Simulation summary

When neutral V_{Si} in CaSiSr (space group Pnma, #62) (relative to the pure elements, supercell of 24 atoms) is calculated with r2SCAN, the energy of formation is 3.04 eV.